We ran r²SCAN on Ga2In2N7Sc3 [I4mm] (cell parameters taken from Y2Sc3Ga2N7) and found that its calculated electronic band gap is 0.52 eV.
When MnNi4Pt3 [P4/mmm] (+1% biaxial (001) strain at constant perpendicular cell length) is calculated with HSE12s (remark: not the ground state), the calculated electronic band gap is 0.00 eV.
We ran GGA-PBEsol on AgCuLa2O8Sr2 [Amm2] and found that its calculated electronic band gap is 0.00 eV.
We ran sX-LDA on Pb2S3Sn [Pmmn] (-0.5% biaxial strain parallel to (001)) and found that its calculated electronic band gap is 0.84 eV.
When AsCu2K4Sb [Amm2] (uniaxially strained by -3% along [100]) is calculated with DD-RSH-CAM, the calculated electronic band gap is 1.99 eV.
When TaPt6Sn [P4/mmm] (-1.5% biaxial strain in the (001) plane) is calculated with GGA-PBEsol, the calculated electronic band gap is 0.00 eV.
When Cl6Cs2Np [Fm-3m] is calculated with LDA (remark: doubtful), the calculated electronic band gap is 0.00 eV.
We ran DD-PBE0 on PNO2F6 [C2/m] (at 2 GPa) and found that its calculated electronic band gap is 9.76 eV.
We ran rVV10 on Se2Si [C2221] and found that its calculated electronic band gap is 1.62 eV. When Se2Si (phase not stated) is measured, the band gap is 2.4 eV.
We ran HSE on NdCuIn3 [I4mm] and found that its calculated electronic band gap is 0.00 eV.
We ran TASK on Mg2Hg3Te5 [I-4m2] (+1.6% biaxial strain in the (001) plane) and found that its calculated electronic band gap is 1.05 eV.
We ran HSE on SeTe2Zr3 [R32] and found that its calculated electronic band gap is 0.00 eV.
When Hf4Ru2NiGa [R-3m] is calculated with LAK, the calculated electronic band gap is 0.00 eV.
We ran HSE on AlGaInSb3 [P1] (ordered variant in Cm) and found that its calculated electronic band gap is 0.00 eV.
When Co3Fe [Pmmn] is calculated with HSE, the calculated electronic band gap is 0.00 eV.
When Al7Sb5As2 [R3m] (+2% biaxial strain in the (0001) plane) is calculated with TPSSh, the calculated electronic band gap is 1.11 eV.